Q: What does r2SCAN+rVV10 give for a sheet of PbSnSe2 (parallel-stacked bilayer, Pb on top of Sn)?
A: The density of states within about 0.2 eV of the Fermi level is 0.283 states/eV per atom and the binding energy of the two layers is 0.506 J/m².

Q: What does LDA+SOC give for a sheet of Ni3GeTe2 (two monolayers stacked with a 180° twist, tellurium above tellurium)?
A: The density of states within about 0.2 eV of the Fermi level is 0.577 states/eV per atom.